Computed values

At the rev-vdW-DF2 level, SiF2N(CH3)2 adsorbed on Si-terminated hexagonal MoSi2(10-11) shows a total net Bader charge summed over the adsorbate atoms of -0.45 e, a ΔΦ upon adsorption (1 adsorbate per 1.07 nm²) of -0.44 eV and a wavenumber of the stiffest harmonic adsorbate mode of 3055 cm⁻¹.

According to r2SCAN+rVV10, N2O adsorbate on Si–CH3-functionalized α-cristobalite SiO2(101) (Si–CH3: 4.9 nm⁻²) (adsorbed without dissociation, 0.61/nm²) (remark: at best metastable, as a reacted form is lower in r2SCAN+rVV10) has a q_ads (Bader, net) of -0.02 e and a vacuum level shift ΔE_vac due to adsorption of 0.03 eV.